Computed values

lepidocrocite-type VO(OH) (space group Cmc21, No. 36) by GGA-PBE -> E_f -1.78 eV/atom